Simulation summary

Task: estimate the DFT-HSE06 result for SnCuRu (P4/nmm) (remark: without LO-TO splitting).
Answer: highest-frequency Γ mode without LO–TO splitting 235 cm-1

Q: What does DFT-HSE06 give for ScBi2O4F (C2/m)?
A: The calculated energy gap is 3.58 eV.

Q: What does DFT-r2SCAN give for Ga2BP3 (Cmc2_1) (-0.75% uniaxial strain along [010])?
A: The cell volume per atom is 16.9 Å³/atom.

Task: estimate the DFT (LDA) result for Hf4AsSnN2 (P-6m2).
Answer: density of electronic states g(E) within roughly 0.2 eV on either side of the Fermi level 0.298 states/eV per atom